With r²SCAN, we obtain for the (100) surface of Na3VO4 (space group I-42m) (10.0 Å film) an electron affinity χ of 2.26 eV.

Calculations on a two-dimensional crystal of I2 Te2 Th1 (space group C2/m, No. 12) (2 ML) with rVV10 yield an electron affinity χ of 4.60 eV.

Calculations on the (110) surface of chalcopyrite CuGaSe2 (space group I-42d) (11.9 Å film) with PBE yield an electron affinity χ of 4.17 eV. Experiment gives CuGaSe2 (I-42d) an electron affinity of 4 eV.

Calculations on a (010) slab of C3 Ge2 Sn1 (space group Imm2, No. 44) (15.0 Å thick hydrogen-passivated film) with r²SCAN yield an electron affinity χ of 2.50 eV.